Computed values

Sr₂CrRuO₆ (P4/mmm) | r²SCAN | energy above competing phases 26 meV/atom | cohesive energy 5.44 eV/atom
Zn₄AlP (F-43m) | LDA | net magnetic moment 0.00 μB per atom
Rb2LiCrI6 (P-3m1) | r²SCAN | volume 39.5 Å³ per atom
C2N2S2 (C2/c) | r²SCAN+D4 | volume 19.0 Å³ per atom